DFT results

With r²SCAN, we obtain for B1 Co2 Hf1 Mn1 (P4/mbm, No. 127) a formation energy of -0.4 eV/atom.